Within PBEsol, the [1-10]-oriented step edge on the (110) face of ruthenium aluminide (No. 221) (unreconstructed, one layer high, from the vicinal (5 5 -1) surface with terraces 14.9 Å wide, second lowest-energy edge termination in PBEsol at midway chemical potentials, whose least coordinated atom is Ru with 7 neighbours, with 0.5 fewer Al atoms per period than the crystal and its terraces would have) is found to have a reduction in step energy per period due to relaxation of 300 meV, a number of missing neighbors within 3.09 Å per step period, in excess of those of the terraces of 4, a step-edge repeat length of 4.21 Å and a height difference between adjacent terraces of 2.11 Å.